Computed values

With HSE, we obtain for As on Ga's site next to Ga on As's site in zinc-blende GaAs (F-43m) (charge +1, spin 1/2, about Cs symmetry, nucleus: As with 4 Ga at 2.44 to 2.48 Å, 3.98 Å from the atom with the most spin, mean of 2 alike) (remark: probably depends on the cell's size; sensitive to the k-mesh; the isotropic part lacks core polarization; in a test radical the isotropic part was over 25% off the all-electron value) a ⁷⁵As isotropic hyperfine coupling constant a_iso of 46.0 MHz and a ⁷⁵As anisotropic HFCC (A∥ − A_iso)/2 of 27.0 MHz.